1. hexagonal ScSe [P-6m2, No. 187], sulfur dopant on a selenium site (SSe), on 1 of 18 sublattice sites: hybrid DFT (HSE06) average DOS within approximately ±0.4 eV of the Fermi level 0.873 states/eV per atom
2. rhombohedral ordered Mg0.5Zn0.5TiPd2 [R-3m, No. 166], neutral palladium-site vacancy (VPd) (14-fold site), 32-atom supercell: DFT-PBEsol average DOS within approximately ±0.4 eV of the Fermi level 0.823 states/eV per atom
3. orthorhombic IrZn7Cr [Imm2, No. 44]: MGGAC average DOS within approximately ±0.4 eV of the Fermi level 0.353 states/eV per atom, degree of spin polarisation around EF 2.65 %, highest spin magnetic moment among all atomic sites 3.582 μ_B
4. tetragonal NpAsS [P4/nmm, No. 129], neutral hydrogen at an interstitial site (H(i)), 24-atom supercell: hybrid DFT (HSE06) average DOS within approximately ±0.4 eV of the Fermi level 0.306 states/eV per atom, degree of spin polarisation around EF 64.37 %, M_tot per cell 30.58 μ_B, highest spin magnetic moment among all atomic sites 3.445 μ_B
5. cubic perovskite MoBaO3: hybrid DFT (HSE06) average DOS within approximately ±0.4 eV of the Fermi level 0.302 states/eV per atom
6. hexagonal CuZr5Sb3 [P6_3/mcm, No. 193], hafnium dopant on a zirconium site (HfZr) (8-fold site), on 1 of 20 sublattice sites: r2SCAN+SOC average DOS within approximately ±0.4 eV of the Fermi level 0.547 states/eV per atom
7. monoclinic Sn5Se6 [C2/m, No. 12], indium dopant on a tin site (InSn) (site 3 of 3), 5% In-doped: mBEEF average DOS within approximately ±0.4 eV of the Fermi level 0.372 states/eV per atom
8. Pd5Al6 [C2/m], Zn substituting for Al (12-fold site), 1 in 30: DFT-PBEsol average DOS within approximately ±0.4 eV of the Fermi level 0.324 states/eV per atom
9. Sc4O [Pm-3m]: r2SCAN+D3(BJ)-ATM average DOS within approximately ±0.4 eV of the Fermi level 1.383 states/eV per atom
10. tetragonal RhMnLaGe2 [I-4m2, No. 119], nickel dopant on a rhodium site (NiRh), on 1 of 6 sublattice sites: DFT-PBEsol average DOS within approximately ±0.4 eV of the Fermi level 0.697 states/eV per atom, degree of spin polarisation around EF 4.28 %, M_tot per cell 0.638 μ_B, highest spin magnetic moment among all atomic sites 2.800 μ_B
11. rhombohedral Y8Sb3PTe4 [R-3m, No. 166], neutral antimony-site vacancy (VSb), 32-atom supercell: DFT (r2SCAN) average DOS within approximately ±0.4 eV of the Fermi level 0.438 states/eV per atom
12. orthorhombic Ni5Ir5La2 [Pmmm, No. 47], silver dopant on an iridium site (AgIr) (next to 4 Ir and 4 Ni), 10% Ag-doped: r2SCAN-L average DOS within approximately ±0.4 eV of the Fermi level 0.968 states/eV per atom
13. trigonal Al3Cu2 [P-3m1, No. 164], lithium dopant on an aluminum site (LiAl) (6-fold site), on 1 of 18 sublattice sites: DFT (LDA) average DOS within approximately ±0.4 eV of the Fermi level 0.254 states/eV per atom
14. PtCoSe4, 2D sheet: DFT-PBEsol average DOS within approximately ±0.4 eV of the Fermi level 0.794 states/eV per atom
15. orthorhombic Pd2Ca5Ge [Fmmm, No. 69], neutral antisite calcium on the palladium sublattice (CaPd) (site 2 of 2), 32-atom supercell: DFT-PBEsol average DOS within approximately ±0.4 eV of the Fermi level 0.604 states/eV per atom
16. tetragonal Co8Si [I4/mmm, No. 139]: DFT (LDA) average DOS within approximately ±0.4 eV of the Fermi level 1.248 states/eV per atom, degree of spin polarisation around EF -43.53 %, highest spin magnetic moment among all atomic sites 1.390 μ_B
17. monoclinic HgSn2SeTe2 [C2, No. 5]: HSE03 average DOS within approximately ±0.4 eV of the Fermi level 0.341 states/eV per atom
18. Pd8AuSn2 [Immm], neutral Pd-on-Sn antisite, 33-atom cell: DFT (LDA) average DOS within approximately ±0.4 eV of the Fermi level 0.664 states/eV per atom
19. monoclinic Ge2C [P2_1, No. 4]: GFN1-xTB (tight binding) average DOS within approximately ±0.4 eV of the Fermi level 0.044 states/eV per atom
20. rhombohedral Sc8C3O [R-3m, No. 166]: optB86b-vdW average DOS within approximately ±0.4 eV of the Fermi level 0.709 states/eV per atom
21. orthorhombic Mo3Ti4HfSi8 [Pmm2, No. 25], carbon dopant on a silicon site (CSi) (site 2 of 4), on 1 of 16 sublattice sites: DFT (r2SCAN) average DOS within approximately ±0.4 eV of the Fermi level 0.552 states/eV per atom
22. Pd2In3 [P-3m1]: r2SCAN+SOC (remark: doubtful) average DOS within approximately ±0.4 eV of the Fermi level 0.303 states/eV per atom
23. Fe2IrCo5 [I4/mmm], neutral Co-on-Fe antisite, 32-atom cell: DFT (r2SCAN) average DOS within approximately ±0.4 eV of the Fermi level 0.712 states/eV per atom, degree of spin polarisation around EF -64.29 %, M_tot per cell 63.91 μ_B, highest spin magnetic moment among all atomic sites 3.014 μ_B
24. tetragonal ZnRu2V [P4/mmm, No. 123]: DFT (LDA) average DOS within approximately ±0.4 eV of the Fermi level 0.685 states/eV per atom
25. tetragonal ordered SrZn2Ge0.5Si1.5 [P-4m2, No. 115]: BEEF-vdW average DOS within approximately ±0.4 eV of the Fermi level 0.199 states/eV per atom
26. tetragonal YLa2MgN [P4/mmm, No. 123]: DFT-PBEsol average DOS within approximately ±0.4 eV of the Fermi level 0.834 states/eV per atom
27. cubic Cu3AsS4 [P-43m, No. 215], aluminum dopant on an arsenic site (AlAs), on 1 of 4 sublattice sites: DFT-PBEsol average DOS within approximately ±0.4 eV of the Fermi level 0.438 states/eV per atom
28. tetragonal AlNbC [P4/nmm, No. 129], neutral aluminum-site vacancy (VAl), 48-atom supercell: DFT (r2SCAN) average DOS within approximately ±0.4 eV of the Fermi level 0.424 states/eV per atom
29. VTaO4 [I-4m2]: DFT (r2SCAN) average DOS within approximately ±0.4 eV of the Fermi level 0.264 states/eV per atom, degree of spin polarisation around EF 95.92 %, highest spin magnetic moment among all atomic sites 1.662 μ_B
30. hexagonal Cu3Pd [P6_3/mmc, No. 194], neutral hydrogen at an interstitial site (H(i)), 24-atom supercell: mBEEF average DOS within approximately ±0.4 eV of the Fermi level 0.290 states/eV per atom
31. CrRu2Co [P4/mmm], neutral Ru-on-Cr antisite, 32-atom cell: DFT-PBEsol average DOS within approximately ±0.4 eV of the Fermi level 1.125 states/eV per atom, degree of spin polarisation around EF 11.03 %, highest spin magnetic moment among all atomic sites 0.769 μ_B
32. Sc2Pt3IrGe4 [C222], Sn substituting for Ge (site 1 of 3), 1 in 12: DFT (LDA) average DOS within approximately ±0.4 eV of the Fermi level 0.456 states/eV per atom